First-principles data

Task: estimate the HSE result for Se substituting for F (2-fold site) in BaYF5 (space group C2/c) (1 in 20).
Answer: calculated widest gap near the Fermi level 4.050 eV, calculated gap between filled and empty levels 1.972 eV, net spin moment of the cell 1 μB and largest spin moment on one atom 0.735 μB

Task: estimate the HSE result for a (0001)-oriented slab of Nb-Ni compound NbNi3 (approx. thickness 13 Å, Ti instead of the outermost Nb).
Answer: work function 4.7 eV